Computed values

monoclinic W5Mo7 (C2/m, no. 12); r2SCAN; W 5d PDOS per atom integrated over occupied states: 4.8; centroid of the occupied W 5d PDOS (EF = 0): -3.15 eV; Mo 4d PDOS per atom integrated over occupied states: 5.2; centroid of the occupied Mo 4d PDOS (EF = 0): -3.05 eV